* NiAs-type CuSn, metal: Zn, role: anode: r2SCAN average voltage vs. Zn down to 0.05 V 0.10 V, capacity for zinc uptake on discharge to 0.05 V 471 mAh/g, ΔV/V (Zn half-cell, discharged to 0.05 V) 85 %